compound  symmetry  system  functional  remark  mean electron mass [electron masses]  observed
GeTeO4  Cmmm  -  DFT-PBEsol  -  0.85  -
SrAl2ZrO6  P4/mmm  at 8 GPa  DFT-PBE  -  0.60  -
MgCd3S2Se2  Amm2  -  DFT-PBEsol  -  0.12  -
CdHgW2O8  P2  -  DFT-PBEsol  doubtful  1.41  -
Sn2TiSiO8  Cmm2  -  DFT-PBEsol  -  1.35  -
MgSnO2  Imma  -1.2% uniaxial strain along [010]  PBE+D3(BJ)  -  0.32  -
Al6Sb5Bi  P-4m2  -  DFT-PBE  -  0.06  -
Ba4PbSn5O15  P4/mmm  -1% biaxial strain in the (001) plane  DFT-PBE  -  0.17  -
Mg3Hg2ZnSe6  P3m1  -  DFT-PBE  -  0.07  -
KSc2AgS4  P2/m  -  DFT-PBE  -  0.70  -
Zn2HfSnO6  R3  -  DFT-r2SCAN  -  0.32  -
HfSi5C6  P3m1  -  GFN1-xTB (tight binding)  -  4.30  -
Zn5Hg2SeTe6  Imm2  -  DFT-PBE  doubtful: the gap is so narrow that the bands may be inverted  0.04  -
Li2BiNbO6  R3  -  DFT-PBE  -  0.80  -
anatase-type SnO2  -  -  DFT-r2SCAN  -  0.24  SnO2 (P42/mnm): electron mass = 0.3 m_e (density-of-states)
La2PbTiO6  R-3  +1.2% biaxial strain in the (0001) plane  DFT-PBE  doubtful  2.93  -
Y2In3AlN6  Cm  -  DFT (LDA)  -  0.09  -
ZnSiO3 ilmenite  -  -  DFT-PBE  -  0.33  -
Ag2PbGeTe4  Ama2  -1.6% biaxial strain in the (001) plane  optB88-vdW  -  0.73  -
CdZnSnO4  Pmma  +1.6% biaxial strain in the (001) plane, other dimensions held  DFT-PBE  -  0.13  -
MgZnO2  P3m1  +3% biaxial strain in the (0001) plane, other dimensions held  GLLB-SC  -  0.32  -
Sc2Se2Te  -  two-dimensional (2D) nanosheet, +3.6% biaxial strain in its plane  PBE+SOC  -  1.14  -
Sn2HfTiO6  Amm2  -1.2% uniaxial strain along [001]  DFT-PBEsol  -  0.95  -
SnSiO4  I4_1md  -  r2SCAN+rVV10  -  0.30  -
CdZn2Te3  C222_1  +2.25% biaxial strain in the (100) plane  GLLB-SC  -  0.09  -
Ba2ZrPbO6  Fm-3m  -  DFT-PBEsol  -  0.37  -
Y6TaNbO14  C2/m  +1.5% biaxial strain in the (010) plane, other dimensions held  DFT-PBE  doubtful  2.48  -
Y2TaNbO8  P2  -  GLLB-SC  -  5.00  -
CdBiS2Cl  Pnma  -  DFT-PBEsol  -  0.41  -
KZnInH6  P-6m2  -  DFT-PBEsol  -  0.46  -
WMoSe4  -  two-dimensional (2D) nanosheet, +0.8% biaxial strain in its plane  optB86b-vdW  -  0.42  -
MgSc2GeO6  P2_1/c  at 5 GPa  DFT-r2SCAN  -  1.84  -